Calculated properties

DFT-PBEsol gives GeSi7 (space group C2/m) a cell parameter a of 6.693 angstrom, a b lattice parameter of 3.862 angstrom and a length of lattice vector c of 25.30 angstrom.
DFT-PBEsol gives a (100)-oriented slab of Ti7Nb3 (ca. 13 Å thick, in the ordered crystal's own setting, outermost Ti sites occupied by Mn) a mean nearest-neighbour distance of 2.553 angstrom, an out-of-plane distance between the outermost atoms of 11.50 angstrom and a nearest-neighbor distance between a substituted site and the rest of the film of 2.242 angstrom.